We ran DFT-r2SCAN on ZnCoY [#12] and found that its mean Co spin moment together with the spin it induces in its surroundings is 0.91 μ_B.

When C2H9FeNO7P2 [#2] is calculated with r2SCAN+U+rVV10, the mean Fe spin moment together with the spin it induces in its surroundings is 4 μ_B.